DFT results

Calculations on polar orthorhombic (Pca21) ZrO₂ with K on 6.25% of the cation sites and compensating vacancies on 4.69% of the O sites (cell relaxed to zero stress, single Zr₃₀K₂O₆₁ SQS, all units switched together via the tetragonal structure) with r²SCAN+rVV10 (remark: not checked against measurements; a more distorted form of the stress-free polar phase is lower; the tetragonal structure is distorted; the reversed state isn't stable) yield a barrier to reach the tetragonal phase of 19.5 meV per formula unit.
With HSE06 on r²SCAN+rVV10 geometries, we obtain for orthorhombic Pca21 ZrO₂ in which Al atoms clustered next to one another take 12.5% of the metal sites and 3.12% of the O atoms are removed to balance the charge (stress: 0, cell: Zr₂₈Al₄O₆₂, polarization switching: homogeneous, path: via tetragonal) (remark: not checked against measurements; the tetragonal structure is distorted; the reversed state isn't stable) a barrier to reach the tetragonal phase of 12.8 meV per formula unit.
With r²SCAN+rVV10, we obtain for polar orthorhombic (Pca21) ZrO₂ with Ca on 6.25% of the cation sites and compensating vacancies on 3.12% of the O sites (film orientation (001), biaxial strain +2%, one Zr₃₀Ca₂O₆₂ SQS, switching path: uniform, via tetragonal) (remark: not checked against measurements; the polar phase is strongly distorted; the tetragonal structure is distorted; the reversed state isn't stable) a barrier to reach the tetragonal phase of 8.2 meV per formula unit.